Calculated properties

We ran r2SCAN on NiPt7Al4 in Pm and found that its average distance from Pt to its 13 nearest neighbors is 2.783 Å and its average distance from Ni to its 13 nearest neighbors is 2.746 Å.